{"compound": "Zr₃HfSi₄", "space_group": "No. 6", "system": "using the HfTi₃Si₄ cell parameters", "method": "PBEsol", "density of states within about 0.4 eV of the Fermi level [states/eV per atom]": 0.241}
{"compound": "antiperovskite AlFe₃C", "system": "under uniaxial strain of +0.75% in the [001] direction", "method": "PBE", "density of states within about 0.2 eV of the Fermi level [states/eV per atom]": 0.976, "spin polarisation near the Fermi level [%]": -51.31, "largest spin moment on one atom [μB]": 1.038}
{"compound": "CrRuN₂", "space_group": "No. 156", "method": "PET-OMat-S (machine-learned potential)", "remark": "without LO-TO splitting", "highest zone-center phonon frequency [cm⁻¹]": 603}
{"compound": "Cd₂Ca", "space_group": "No. 139", "method": "AM05", "density of states within about 0.2 eV of the Fermi level [states/eV per atom]": 0.416, "mean Fermi velocity [10⁵ m/s]": 7.970}
{"compound": "RuTaN₂", "space_group": "No. 174", "method": "MACE-MPA-0 (machine-learned potential)", "volume [Å³ per atom]": 10.8}
{"compound": "ZrGe₃Si₂N₈", "space_group": "No. 5", "system": "-3% (001) biaxial strain", "method": "PET-OMAD-S (machine-learned potential)", "energy relative to the unstrained cell [meV/atom]": 22.75, "mean in-plane stress, positive in tension [GPa]": -11.32}
{"compound": "Ga₃Mg", "space_group": "No. 221", "method": "PBEsol", "volume [Å³ per atom]": 17.9}
{"compound": "Ti₈Si₅Ge₃", "space_group": "No. 12", "method": "PBE", "lattice constant a [Å]": 8.822, "lattice constant b [Å]": 7.328, "lattice constant c [Å]": 8.422, "density [g/cm³]": 5.038, "mean distance to the nearest neighbour [Å]": 2.625, "β of the conventional cell [°]": 116.2}
{"compound": "GaInPSb", "space_group": "No. 6", "system": "+0.75% (001) biaxial strain", "method": "PBE", "calculated band gap [eV]": 0.00}
{"compound": "SrI2", "space_group": "Fm-3m", "method": "PBE", "calculated smallest direct gap [eV]": 3.168}
{"compound": "Sn₈CuAu", "space_group": "No. 21", "system": "under uniaxial strain of -1.6% in the [010] direction", "method": "PBE", "lattice constant a [Å]": 6.587, "lattice constant b [Å]": 11.64, "lattice constant c [Å]": 6.619, "density [g/cm³]": 7.920, "mean distance to the nearest neighbour [Å]": 2.820, "shortest distance from Sn to its first shell of neighbours [Å]": 2.805}
{"compound": "CeGeO4", "space_group": "I41/a", "method": "PBEsol", "volume [Å³ per atom]": 11.9}
{"compound": "ZnCdMg₆Se₈", "space_group": "No. 65", "system": "+1% (100) biaxial strain", "method": "HSE06@PBE", "calculated band gap [eV]": 1.00}
{"compound": "AgCuCl2", "space_group": "P3m1", "system": "+2.4% biaxial strain in the (0001) plane", "method": "GFN1-xTB (tight binding)", "energy relative to the unstrained cell [meV/atom]": 4.203, "mean in-plane stress, positive in tension [GPa]": 1.220}
{"compound": "MoEu₂B₂", "space_group": "No. 62", "method": "PBE+U", "formation energy [eV per atom]": 0.49}
{"compound": "GaAlN2", "space_group": "P3m1", "system": "at 7.5 GPa", "method": "HSE06@PBE", "calculated smallest direct gap [eV]": 4.403}